DFT results

Formula  Space group  Case  Method  Result
defect chalcopyrite manganese selenogallate  -  -0.5% [001] uniaxial strain  DFT (PBEsol)  magnetic moment per atom 0.71 μB/atom
InV4NiSe8  F-43m  -  PET-OMat-S (machine-learned potential)  Voigt–Reuss–Hill shear modulus 24.77 GPa; Hill-averaged Young's modulus 64.44 GPa; elastic constant C11 90.02 GPa; elastic constant C12 35.76 GPa; elastic constant C44 23.32 GPa; Poisson's ratio νH in the Hill approximation 0.300
Ge6SSe2Te3  C2/m  -  r2SCAN meta-GGA  unit-cell parameter a 21.14 angstrom; unit cell dimension b 4.080 angstrom; c-axis length 7.035 angstrom; ρ_calc 5.849 g/cm³; nearest-neighbor distance averaged over all atoms 2.817 angstrom; conventional-cell β 109.3 deg
Ce2N2Cl5  Cmmm  -  SevenNet-0 (machine-learned potential)  frequency of the lowest Γ-point optical mode (negative values denote imaginary frequencies) 37.61 1/cm
TiVIr6  P-6m2  at 5 GPa  HSE06 hybrid DFT  calculated E_gap 0.00 eV
I2Br  C2  -  rev-vdW-DF2  hole eff. mass (directional harmonic avg.) 0.798 m_0
Zr2FeNi9  P4/mmm  -  r2SCAN meta-GGA  enthalpy of formation -0.29 eV per atom
cubic antiperovskite Ca3GeO  Pm-3m  -  HSE06 hybrid DFT  strong-absorption onset (α = 10 μm⁻¹) 1.434 eV; optical reflectivity at a wavelength of 589 nm 32.99 %; index of refraction at 589 nm 3.303; 589 nm extinction coefficient 1.096; index of refraction at 193 nm 0.890; 193 nm extinction coefficient 1.492
Na4TeO5  I4  +1% (110) biaxial strain, out-of-plane dimension fixed  HLE16  calculated lowest direct band-gap energy E_dir 2.632 eV
RhPt8  I4/mmm  +1.5% [001] uniaxial strain  vdW-DF-cx  density of states within about 0.2 eV of the Fermi energy 1.916 states/eV per atom
MnAt2  C2/m  -  r2SCAN+rVV10  hole eff. mass (directional harmonic avg.) 0.569 m_0; highest spin magnetic moment among all atomic sites 4.634 μB
In4NP2As  I-42m  -  DFT (PBEsol)  mean atomic volume 23.1 Å³ per atom